crystal; symmetry; method; density-of-states mass of the electrons [mₑ]; electron mass in the lightest direction [mₑ]; electron mass in the heaviest direction [mₑ]; electrons' distance to the next band at their edge [eV]; density-of-states mass of the holes [mₑ]; hole mass in the lightest direction [mₑ]; experiment
monoclinic AlGaO3; -; r2SCAN; 0.35; 0.32; 0.38; 2.31; 4.73; 2.16; -
PbAgOBr; P4/nmm; r2SCAN+rVV10; 0.28; 0.28; 0.32; 1.04; 3.40; 0.64; -
Tl3SeI; R-3; r2SCAN+rVV10; 0.63; 0.38; 0.47; 1.70; 1.80; 0.18; -
Sc2YSe3I3; Pmmn; r2SCAN+rVV10; 3.06; 1.11; 8.86; 0.20; 0.81; 0.35; -
Zn2B2O5; P-1; r2SCAN; 0.44; 0.39; 0.49; 2.31; 15.47; 4.88; -
BaO; P63/mmc; r2SCAN; 1.41; 0.58; 0.65; 0.98; 3.06; 1.37; BaO (phase not stated): electron mass = 0.86 m_e (500 to 700 K, polaron, Hall mobility)
Ga2MgTe2S2; R-3m; r2SCAN+rVV10; 1.38; 0.27; 0.76; 0.70; 1.41; 0.54; -
calcium imide; R3m; r2SCAN; 1.19; 0.44; 0.52; 4.44; 1.36; 0.80; -